monoclinic Ni$_8$Sn$_3$ (space group No. 12) / GGA-PBEsol / formation energy per atom -0.18 eV per atom